First-principles data

formula, symmetry, theory, electron DOS effective mass [mₑ], N_c at 300 K [cm⁻³], energy offset of the next same-spin conduction band [eV], hole effective mass m_h* [mₑ], m_dh* [mₑ], valence band effective density of states N_v at 300 K [cm⁻³]
CaAgFeF6, P42nm, r²SCAN+U, 43, 7e+21, 0.00, 5.7, 15, 1.5e+21
cobalt(II) metavanadate, No. 14, r²SCAN+U, 8.1, 5.8e+20, 0.00, 6.0, 11, 8.7e+20